Within ωB97M-V//ωB97X-D3(BJ), the gas-phase dissociative ionization e⁻ + GeCl4(PMe3) → GeCl3(PMe3)⁺ + Cl + 2 e⁻ (remark: not checked against measurements) is found to have a thermodynamic energy threshold E_thr at 0 K of 8.96 eV.
the gas-phase dissociative ionization e⁻ + HfEtCl2 → HfEtCl⁺ (rearranged) + Cl + 2 e⁻ was studied in CCSD(T)//ωB97X-D3(BJ) (remark: not checked against measurements), where its thermodynamic energy threshold E_thr at 0 K equals 11.81 eV.
the gas-phase dissociative ionization e⁻ + SnMe(OMe)3 → SnMe(OMe)2⁺ + OCH3 + 2 e⁻ was studied in B2GP-PLYP-D3(BJ)//ωB97X-D3(BJ) (remark: not checked against measurements), where its thermodynamic energy threshold E_thr at 0 K equals 10.24 eV.
the gas-phase dissociative electron attachment e⁻ + ZnMe(OAc) → Zn(OAc) + CH3⁻ was studied in r²SCAN-D4//ωB97X-D3(BJ) (remark: not checked against measurements), where its thermodynamic energy threshold E_thr at 0 K equals 3.05 eV.
Within PBE0-D3(BJ)//ωB97X-D3(BJ), the gas-phase electron-impact dissociative ionization RuBr2(CO)3 + e⁻ → Br⁺ + RuBr(CO)3 + 2e⁻ (remark: not checked against measurements) is found to have a thermodynamic energy threshold E_thr at 0 K of 14.27 eV.
Within CCSD(T)//ωB97X-D3(BJ), the gas-phase dissociative ionization e⁻ + GeHMe3 → GeMe3⁺ + H + 2 e⁻ (remark: not checked against measurements) is found to have a thermodynamic energy threshold E_thr at 0 K of 10.00 eV.
the gas-phase dissociative ionization e⁻ + SiOF2 → SiOF⁺ + F + 2 e⁻ was studied in B2GP-PLYP-D3(BJ)//ωB97X-D3(BJ) (remark: not checked against measurements), where its thermodynamic energy threshold E_thr at 0 K equals 16.15 eV.
the gas-phase ion-pair formation e⁻ + SbOCl → SbO⁺ + Cl⁻ + e⁻ was studied in PBE0-D3(BJ)//ωB97X-D3(BJ) (remark: not checked against measurements), where its thermodynamic energy threshold E_thr at 0 K equals 8.11 eV.